We ran DFT-r2SCAN on rhombohedral Mn2Be3Ga (R-3m) and found that its formation energy is -0.2 eV/atom.

When trigonal CuCoF6 (P321) is calculated with DFT-r2SCAN, the formation energy is -1.9 eV/atom.